First-principles data

Calculations on LiOH (P4/nmm) with BSE on r²SCAN yield a linear dichroism of the Li K edge of 5.76 Mb and a depth of the Li K edge's first peak under the conduction band by the Bethe-Salpeter equation of 1.0 eV.

Calculations on LiH (Fm-3m) with BSE on r²SCAN yield a linear dichroism of the Li K edge of 0.000 Mb and a depth of the Li K edge's first peak under the conduction band by the Bethe-Salpeter equation of 0.4 eV.

Calculations on tetragonal lithium borohydride (LiBH₄) (P4₂/mnm, No. 136) with BSE on r²SCAN yield a linear dichroism of the Li K edge of 8 Mb and a depth of the Li K edge's first peak under the conduction band by the Bethe-Salpeter equation of 1.8 eV.